Calculated properties

## IrSi (Pnma), S trapped at a vacancy of Si, S next to 6 Ir and 2 Si, including the vacancy's formation, S taken from S2 gas, removed Si referred to the pure element
r²SCAN+rVV10 on rescaled r²SCAN geometries results
remark: not checked against measurements
solution energy E_sol excluding zero-point energy: 1.12 eV
solution energy including r2SCAN zero-point energy: 1.15 eV

## reaction MoF6* → MoF5* + F* on Si-terminated tetragonal MoSi2(112) precovered with 6.5 CH3 per nm², supercell area of 1.24 nm²
RPBE//rev-vdW-DF2 results
remark: the surface itself rearranges; the layer rearranges into a higher form than its reference, and a lower one may exist; the layer has a lower arrangement that the search missed; the saddle has no imaginary mode on a rigid slab; may include a further rebuilding of the surface; the saddle is mainly another motion than the bond's breaking; the reactant is unbound in this method, so this means little
forward activation barrier from the adsorbed reactant: 0.53 eV

## Ru2Si (Pnma), free-standing 0.61 nm diameter [100] nanowire, 12 atoms per repeat, as Ru8Si4
RPBE on rescaled r²SCAN geometries results
remark: functionals differ widely on its moments
maximum atomic magnetic moment: 0.79 μ_B
lowest signed atom-resolved magnetic moment (positive along the largest moment): -0.79 μ_B
net total of the atom-resolved magnetic moments (12-atom cell): 0.01 μ_B

## gaseous AlMe2(NMe3), name: dimethyl(trimethylamine)aluminium
G0W0@ωB97X-D3(BJ)//ωB97X-D3(BJ) results
remark: not checked against measurements
ionization energy of occupied level 1, counted from the highest, degenerate levels grouped: 5.9 eV
ionization energy of occupied level 2, counted from the highest, degenerate levels grouped: 9.1 eV
ionization energy of occupied level 3, counted from the highest, degenerate levels grouped: 9.3 eV
ionization energy of occupied level 4, counted from the highest, degenerate levels grouped: 10.3 eV
ionization energy of occupied level 5, counted from the highest, degenerate levels grouped: 10.5 eV
ionization energy of occupied level 6, counted from the highest, degenerate levels grouped: 12.3 eV

## the gas-phase dissociative ionization e⁻ + SbCl2(OiPr) → SbCl(OiPr)⁺ + Cl + 2 e⁻
PBE0-D3(BJ)//ωB97X-D3(BJ) results
remark: not checked against measurements
0 K thermochemical limit for the reaction: 10.99 eV

## borosilicate glass with four B to 15 Si (modelled as Si30B8O72), one CO2 molecule
PBE0-D3(BJ) on r²SCAN+rVV10 geometries results
remark: not checked against measurements; the glass is a bond-switching model
median permeation activation energy EP (5 cells, maximum along the most favorable pathway through the glass, measured from the free gas): 0.92 eV

## rutile GeO2 (P42/mnm), Ga on Ge's site next to Ga on Ge's site, charge 0, spin 1, about Cs symmetry, nucleus: O with 1 Ge at 1.93 Å and 2 Ga at 2.04 to 2.06 Å, with the most spin
HSE results
principal component of A(¹⁷O) with the smallest absolute value: 37.5 MHz
oxygen-17 hyperfine interaction tensor eigenvalue with the middle absolute value: 38.6 MHz
oxygen-17 hyperfine interaction tensor eigenvalue farthest from zero: -157 MHz
A_iso^core(¹⁷O): 55.4 MHz

## N2O adsorption on OH- and H-covered Ge(100)-2×1, one OH and one H per dimer, all OH on the same side of the row, coverage 0.78 per nm², reacted: split into N2 (unbound) and O (on Ge), 1 N-O bond opened
ωB97M-V//r²SCAN+rVV10 results
remark: not checked against measurements; other products may be lower
reaction energy for chemisorption from the gas, with reaction at the surface (negative = exothermic): -3.90 eV

## B3 aluminum arsenide, interstitial B, at the energy minimum of the migration path
GGA-PBEsol results
remark: a rival form or path lies close; not checked against measurements
lowest principal elastic dipole moment at charge -1 and EF = Ev (positive sign: defect expands the lattice): 4.9 eV
middle eigenvalue of the elastic dipole tensor, charge state -1, EF at the valence band maximum (positive for lattice expansion): 5.5 eV
maximum eigenvalue of the elastic dipole tensor Pij for q = -1 and EF = E_VBM (positive = expansive): 8.6 eV

## amorphous mixed oxide of indium, gallium and zinc in the atomic proportions 1:2:1, O vacancy holding one H (charge 0; as H on metal; the missing O was bonded to 1 In, 1 Ga and 1 Zn; nearest metals Ga at 1.8 Å, Zn at 2.2 Å, In at 2.5 Å, Zn at 3.2 Å and Ga at 3.2 Å)
r²SCAN results
remark: not checked against measurements; a learned potential made the glass; this form is never the stable one in HSE06
rms width of the whole ESR spectrum from In, Ga and H hyperfine coupling: 115.2 mT
rms EPR linewidth ΔB_rms (whole pattern, In, Ga and H hyperfine structure, top-contributing nucleus left out): 12.6 mT
spin participation ratio (as a fraction of a cell of about 170 atoms): 0.030

## amorphous Ga-Zn oxide (Ga:Zn = 5:1), O atom (bonded to 3 Ga; 3.98 Å from the defect) at interstitial H (charge -1; as a hydroxyl; nearest metals Zn at 2.5 Å, Ga at 2.5 Å, Zn at 2.6 Å, Ga at 2.8 Å and Ga at 3.0 Å)
r²SCAN results
remark: not checked against measurements; a learned potential made the glass; metals trap two of the electrons; without the cell's charged background, about 0.2 eV higher per unit of positive charge; with the core hole its sign may differ
ΔEB(O 1s, initial state) with respect to the pristine-film O average: -0.13 eV
initial-state O 1s core-level shift (CLS) from the same atom's binding energy in the pristine structure: 0.08 eV

## amorphous In-Ga-Zn oxide (In:Ga:Zn = 2:1:3), In atom (neighbours O at 1.98, 2.05 and 2.06 Å; nearest metal Ga at 3.29 Å; 2.38 Å from the defect) at an O vacancy (charge +2; the missing O was bonded to 2 In and 2 Zn; nearest metals In at 2.4 Å, In at 2.4 Å, Zn at 2.6 Å, Zn at 3.4 Å and Zn at 3.5 Å)
LAK on r²SCAN geometries results
remark: such values missed their lab check, which had only other elements; a learned potential made the glass
QCC C_Q for In-115: 625 MHz
electric field gradient asymmetry parameter: 0.44

## β-Si3N4(0001) with 6.0 NH2 and 6.0 NH per nm², band of the antisymmetric N-H stretch of weakly hydrogen-bonded NH2 bonded to Si (one mode per cell) at the reacting site after the step N-H* + Si(nPr)(OMe)3 → N-Si(nPr)(OMe)2* + MeOH, 1.5 nm² cell
r²SCAN+rVV10 results
remark: the product may have lower forms
bond length averaged over the stretching bonds: 1.011 Å
bond-parallel Cartesian force constant k∥ between the two bonded atoms: 41.8 eV/Å²
hydrogen-bond H···acceptor distance (N or O acceptor): 2.40 Å

## hydroxylated monoclinic HfO2(001), with 7.6 bridging OH per nm², reaction O-H* + O-TiCl3* → (O)2TiCl2* + HCl (later ligand exchange; following O-H* + TiCl4 → O-TiCl3* + HCl; the grafted Ti is bonded to two O and one OH of the surface), 1.06 nm² cell
HSE06-D3(BJ)//r²SCAN+rVV10 results
computed thin-slab Eg including surface states prior to reaction: 4.09 eV
highest occupied level of the slab relative to the vacuum level before the reaction: -8.38 eV
lowest unoccupied eigenvalue of the slab prior to the step (E_vac = 0): -4.29 eV
computed electronic gap of the thin slab model with its surface states following the reaction and release of any volatile product: 3.72 eV
vacuum-aligned highest occupied eigenvalue of the slab in the final state without any gas-phase product: -7.64 eV
energy of the slab's lowest unoccupied state relative to the vacuum level after reaction and removal of any gas-phase product: -3.92 eV

## the first transition state in the aqueous cleavage of the Al-N bond of AlF2(H2O)-NHAl(OH)2(H2O) (a cluster model of AlN) by HF2⁻, 3 further explicit waters, etchant at 1 mol/L, a path on which the metal first binds the new group; at this point: Al-F forms
ωB97M-V/SMD//B3LYP-D4 results
WBI(Al–N_leaving): 0.49
partial charge on the central Al from IAO population analysis: 1.56 e
IAO charge on the leaving N: -1.04 e
WBI of the forming Al–F bond: 0.12

## cleavage of the Si–O bond by aqueous F⁻ in the SiF3-OSiH3 cluster model of SiO2, microsolvated by 4 extra waters, 1 mol/L etchant, associative route
PBE0-D3(BJ)/SMD//B3LYP-D4 results
remark: this method missed its lab check; the change with temperature is unreliable
log10 of the per-bond transition state theory rate in s⁻¹ at 80 °C in 1 M etchant: 7.3